Crystal	Functional	Energy from the start [eV]
Si: the Si(001) surface with 3 Al and 1 O added, structure 0a61dd	r2SCAN	-0.43